Calculated properties

## C3H12GaN in R3m
r2SCAN+D4 results
computed band gap: 6.07 eV

## sudovikovite (platinum(IV) selenide), under +2.25% shear between [1$\bar{1}$00] and [11$\bar{2}$0]
PBEsol results
density of states within about 0.2 eV of the Fermi level: 0.231 states/eV per atom
mean Fermi velocity: 3.731 10⁵ m/s